Calculated properties

scandium dioxide [No. 12] by DFT (PBEsol) → V/N 10 Å3/atom